First-principles data

## K3Ag2 (C2/c, #15)
r2SCAN results
shear modulus of elasticity: 5 GPa
elastic modulus: 13 GPa

## (100) TiPdSn surface (P-4m2, #115)
PBEsol results
surface energy σ: 1.77 J m⁻²

## RbNbO3 (Cmcm, #63)
r2SCANh results
formation energy from the elements: -2.66 eV per atom

## SiB4O8 (P4_322, #95)
r2SCAN results
volumetric mass density: 1.61 g cm⁻³
energy above the convex hull of competing phases: 58 meV atom⁻¹
cohesive energy: 6.61 eV per atom

## In4SeS3 (Cc, #9)
r2SCAN+rVV10 results
volumetric mass density: 5.27 g cm⁻³
energy above the convex hull of competing phases: 17 meV atom⁻¹
cohesive energy: 3.48 eV per atom

## ThOs2 (Fd-3m, #227)
r2SCAN, from the Fermi surface results
mean plasma frequency: 2.69 eV

## KPrSnSe3 (P3m1, #156)
r2SCAN+rVV10 results
shear modulus of elasticity: 23 GPa
elastic modulus: 57 GPa

## ZnGaAsS (R3m, #160), temperature: 300
Boltzmann equation in r2SCAN+rVV10 results
average κ_lat (r2SCAN+vdW, 300 K): 22.0 W/m-K
smallest eigenvalue of the κL tensor at 300 K (r2SCAN-BTE): 21.63 W/m-K
anisotropy factor κ_lat(max)/κ_lat(min) at T = 300 K from the BTE with the r2SCAN meta-GGA: 1.02
r2SCAN Boltzmann-equation mean phonon linewidth relative to frequency at 300 K: 1.41 %
r2SCAN BTE coherent share of κ_lat at 300 K: 0.52 %

## Ti4GeB2N2 (P-6m2, #187)
r2SCAN results
shear modulus of elasticity: 148 GPa
elastic modulus: 362 GPa

## Ta8WRe3Au12 (P4/mmm)
r2SCAN, with independent particles results
film extinction coefficient at 365 nm: 2.88
index of refraction of the film at 365 nm: 3.53

## Ag2ZnSiTe4 (I-4, #82), temperature: 300
Boltzmann equation in PET-MAD, on a structure that the potential relaxed and DFT didn't results
relative weight of the Wigner coherence term in κ_lat at 300 K (BTE with an ML interatomic potential): 4.83 %
fractional four-phonon scattering rate Γ4/Γ_tot of heat-carrying phonons at 300 K from the Boltzmann transport equation (BTE) using an ML interatomic potential: 17.5 %
phonon mean free path at 50% cumulative lattice thermal conductivity at 300 K (BTE, machine-learning potential): 76.9 nm
aa component of the lattice thermal conductivity tensor at 300 K (phonon Boltzmann equation, ML interatomic potential): 1.74 W/m-K
b-axis lattice thermal conductivity at 300 K (machine-learned interatomic potential, phonon BTE): 1.74 W/m-K
lattice thermal conductivity along the c axis at 300 K (BTE, MLIP): 1.67 W/m-K

## Li2WO4 (C2/m, #12)
r2SCANh results
calculated E_gap: 3.42 eV
experiment: Li2WO4 (R-3): optical gap = 3.5 eV (indirect allowed Tauc fit, UV-Vis Kubelka-Munk Tauc plot)

## Zn3BeSi4N8 (P2_1, #4)
HSE06 results
volumetric mass density: 4.55 g cm⁻³
energy above the convex hull of competing phases: 25 meV atom⁻¹

## Na5Sc3Se4 (P-3m1)
r2SCAN results
formation energy from the elements: -1.20 eV per atom

## zinc-blende GaAs (F-43m), carriers: electrons
PBEsol, with HSE06's band energies results
μn from full matrix elements, maximum over axes: 13000 cm² V⁻¹ s⁻¹
product of the electron mobility and the 3/2 power of the relative DOS effective mass: 210 cm² V⁻¹ s⁻¹
momentum relaxation time τm of electrons: 520 fs
magnitude of the Seebeck coefficient at an electron concentration of 10¹⁸ cm⁻³ in that model: 130 uV/K
acoustic phonon contribution to electron resistivity (to the nearest 5%): 15 %
HSE06 electron DOS effective mass: 0.06 m0

## KBaTiNbO6 (Pm, #6)
HSE06 results
calculated direct band gap: 3.53 eV
calculated band-gap energy (incl. SOC): 3.52 eV

## Ru3IrHgSb9Te3 (R3, #146)
r2SCAN results
formation energy from the elements: -0.31 eV per atom

## Na2Cd3SnO6 (P3112)
r2SCAN results
total magnetic moment per atom: 0.00 Bohr magnetons per atom

## Hf3O3N2 (Cmcm), wavelength: 248, thickness: 2000, diameter: 50, bias: 3, gap: HSE06, bands: semilocal, shift: 0.26
HSE06, with r2SCAN's spin-orbit correction and a shift set by hand results
remark: with an input set by hand
calculated photodiode band gap: 4.83 eV

## (NO)(B2F7) (P2_1, #4), (010)-oriented surface
r2SCAN+rVV10 results
surface energy σ: 0.20 J m⁻²

## V2O3 (Pbcn, #60)
r2SCAN results
formation energy from the elements: -2.60 eV per atom
experiment: V2O3 (corundum, R-3c): formation enthalpy = -1229 kJ/mol

## (10-2) Pt5Si3 surface (C2/m, #12)
r2SCAN results
surface energy σ: 1.29 J m⁻²

## Cd5Si2As6 (P212121), (012) surface
r2SCAN+rVV10 results
remark: perhaps lowered by a distortion
surface energy σ: 0.54 J m⁻²

## NaBa4Be2Ti2B6O18Cl3 (P4_2nm, #102)
PBEsol results
volumetric mass density: 3.72 g cm⁻³

## HgTe2 (P-42_1m, #113), carriers: holes, per-atom: 0.1
r2SCAN results
r2SCAN superconducting transition temperature at a doping of 0.1 holes per atom: 1.0 K
r2SCAN superconducting transition temperature from anisotropic theory with 0.1 holes per atom: 1.0 K
electron-phonon coupling strength calculated with r2SCAN at a hole concentration of 0.1 per atom: 0.59
logarithmic average phonon frequency ω_log at 0.1 holes per atom in r2SCAN: 4.6 meV

## Tb2Co2GeC (Immm, #71)
r2SCAN results
volumetric mass density: 8.58 g cm⁻³
energy above the convex hull of competing phases: 61 meV atom⁻¹
density of states at the Fermi level: 0.63 per eV per atom

## CdBi2 (P2_1/c, #14)
r2SCAN+rVV10 results
total magnetic moment per atom: 0.00 Bohr magnetons per atom

## SmNiP (P63/mmc)
r2SCAN results
room-temperature resistivity: 40.6 μΩ-cm

## La4Ir6O19 (I23, #197)
r2SCAN results
calculated E_gap: 0.00 eV

## TlBi2 (P6/mmm, #191)
optB86b-vdW results
average volume per atom: 31.5 Å³ per atom

## chalcopyrite BeSnAs2
HSE06 results
calculated direct band gap: 1.54 eV

## (0001) Mg2N surface (R-3m, #166)
r2SCAN results
surface energy σ: 0.57 J m⁻²